Computed values

Q: What does HSE06 (partly with r2SCAN force constants) + T-matrix give for Fe on C's site in 3C-SiC (F-43m) (charge +1, 1 unpaired electron, Fe relaxed off the site, like an interstitial beside a vacancy) (remark: not checked against measurements; the defect's scattering is probably a little low; a charged defect's resonance can depend on the cell's size; leaves out scattering by the defect's spin or reorientation; from a small supercell, whose images affect the defect strongly)?
A: The lowest resonant phonon-scattering frequency (sharp or broad, from the scattering phase shifts) is 3.8 THz.

Q: What does r2SCAN + T-matrix give for magnesium at an interstitial site (Mg(i)) in diamond (carbon) (charge state -2) (remark: not checked against measurements)?
A: The lowest resonant phonon-scattering frequency (sharp or broad, from the scattering phase shifts) is 8.2 THz.

Task: estimate the HSE06 (partly with r2SCAN force constants) + T-matrix result for beryllium-site lanthanum (LaBe) in wurtzite beryllia (charge state +1) (remark: not checked against measurements; the defect's scattering is probably a little low; a charged defect's resonance can depend on the cell's size).
Answer: lowest resonant phonon-scattering frequency (sharp or broad, from the scattering phase shifts) 2.7 THz

Task: estimate the HSE06 (partly with r2SCAN force constants) + T-matrix result for nitrogen-site hydrogen (HN) in c-boron nitride (neutral, H relaxed off-center) (remark: not checked against measurements; from a small supercell, whose images affect the defect strongly; rough, as a distortion around the defect is nearly unstable).
Answer: lowest resonant phonon-scattering frequency (sharp or broad, from the scattering phase shifts) 10 THz